{"compound": "short-circuited Pt(111)/wurtzite AlN(0001)/Pt(111) capacitor", "system": "8 cation planes thick, fcc Pt strained to fit the film, abrupt single-domain model, with 2/3 N added for each outermost cation at its top interface", "method": "RPBE on r²SCAN+rVV10 geometries", "remark": "not checked against measurements; an electrode reconstructed; such voltages were far off in lab checks, mostly with the wrong sign", "built-in potential at zero displacement field (top minus bottom electron barrier) [V]": 0.05}
{"compound": "wurtzite-type Al0.67Sc0.33N(0001) capacitor with Ti-terminated TiN(111) electrodes at zero bias", "system": "8 cation planes thick, ordered alloy with zigzag chains of the rarer cation, rock-salt TiN strained to fit the film, abrupt single-domain model, with 1 N removed and 1 O added for each outermost cation at its top interface", "method": "LDA on r²SCAN+rVV10 geometries", "remark": "not checked against measurements; the electrode is strained by up to 5.6%; a band edge is near the Fermi level in r2SCAN+rVV10, so carriers may spill into the film; such voltages were far off in lab checks, mostly with the wrong sign", "built-in potential at zero displacement field (top minus bottom electron barrier) [V]": -0.51}